Simulation summary

Formula & Symmetry & Method & Electronic density of states near the Fermi level (within about 0.2 eV) [states/eV per atom] \\
\hline
CuInBi & P6$_{3}$mc & r2SCAN+rVV10 & 0.431 \\